DFT results

[revTPSS] Hf6B3N2 [C2/m] (remark: doubtful: it includes the strain energy of another functional's geometry): formation energy = -1.04 eV/atom
[GGA-PBEsol] Rb₂CdZnF₆ [Fm-3m, #225], In substitutional on Cd (In_{Cd}), sublattice concentration 1/4: reflectance at 589 nm = 1.997 %, refractive index at 589 nm = 1.328, extinction coefficient at 589 nm = 0.029, refractive index at 193 nm = 1.534, extinction coefficient at 193 nm = 0.194
[HISS] In₂AlN₂As [P3m1, #156], neutral N vacancy (V_{N}) (next to 4 In), calculated in a cell of 24 atoms: density of states within about 0.4 eV of the Fermi level = 0.121 states/eV per atom
[GGA-PBEsol] Pd₄Au [Immm, #71], neutral Pd-on-Au antisite (Pd_{Au}), 35-atom host supercell, Pd-rich regime: formation energy = 0.04 eV